We ran r²SCAN ΔSCF on HSE06 geometries on a Si atom (bonded to 3 O at 1.61 to 1.62 Å and 1 Si at 2.43 Å; 1.3 Å from the defect's centre; 4.4 Å into the amorphous SiO2 from the interface) at an O vacancy (charge 0; 3.9 Å into the amorphous SiO2 from the interface) in a stack of Si(001)–SiO2 interface model 2 (remark: atoms' shifts narrowly missed their lab check; one small model of the interface; the frozen core made Si's shifts 12% too large in test molecules; includes this model's interface dipole) and found that its Si 2p CLS vs. the average BE inside defect-free Si is 3.28 eV. When a Si atom (bonded to 2 O at 1.61 to 1.65 Å and 2 C at 1.89 to 2.10 Å; 1.4 Å from the defect's centre; 0.5 Å into the amorphous SiO2 from the interface) at an O vacancy (charge 0; 0.6 Å into the amorphous SiO2 from the interface) in a stack of SiO2 on 4H-SiC(11-20) is calculated with PBEsol ΔSCF on HSE06 geometries (remark: atoms' shifts narrowly missed their lab check; one small model of the interface; the frozen core made Si's shifts 12% too large in test molecules), the Si 2p binding energy shift with respect to the same atom without the defect is 0.09 eV, the ΔE_B^initial(Si 2p) vs. the same atom without the defect is 0.50 eV and the final-state (screening) contribution to the Si 2p binding energy shift relative to the same atom in the defect-free structure is -0.41 eV.